optB88-vdW gives CsSnICl2 (P4/mmm) (remark: doubtful: the cell and its end members may not have kept one structure) a formation energy referenced to the Pm$\bar{3}$m phases of CsSnI$_3$ and CsSnCl$_3$ of 17.74 meV atom⁻¹.